DFT results

Sn2Zr2S4Te3Se, two-dimensional (2D) nanosheet
functional: DFT-PBEsol
DOS near E_F (about ±0.4 eV): 0.240 states/eV per atom